Ti7RhAl4C4 in Aem2, far pair
functional: DFT (r2SCAN)
minimum distance between the two rhodium atoms: 5.153 Å

Ni$_{7}$RhAl$_{8}$ in I4/mmm, pair in the close arrangement
functional: DFT (r2SCAN)
minimum distance between the two rhodium atoms: 2.896 Å